rVV10 run on TeSe3O8 (Ama2) (remark: doubtful: the cell and its end members may not have kept one structure) finished: energy of mixing from SeO2 and TeO2 in the P42/mbc structure = 2.619 meV/atom